Computed values

- Cu at the (10-12)[1-210] symmetric tilt grain boundary in hcp Ru, substituting for Ru, 2.92 solute atoms per nm²: r2SCAN d_min(Cu-Ru) 2.51 angstrom, Bader partial charge on the Cu solute 0.03 e, increase in normal expansion over the pure, solute-free grain boundary -0.09 angstrom
- Cu substituting for Ru at the Σ3 (111)[1-10] symmetric tilt grain boundary in CsCl-type RuAl, 6.49 solute atoms per nm²: r2SCAN (remark: the solute's site lies off the boundary plane) d_min(Cu-Ru) 2.42 angstrom, d_min(Cu-Al) 2.46 angstrom, Bader partial charge on the Cu solute -0.92 e, increase in normal expansion over the pure, solute-free grain boundary -0.06 angstrom